| compound | case | method | remark | occupied KS defect level relative to the CBM, charge state 0 [eV] |
|---|---|---|---|---|
| vacant O site in amorphous In–Sn oxide (In:Sn = 9:1) | 5-site average, 3 In + 1 Sn around O | HSE06 | a learned potential made the glass; probably too shallow; leaves out levels buried in the valence band; some of its traps are shallow in r2SCAN, and may ionise in a larger cell | -0.90 |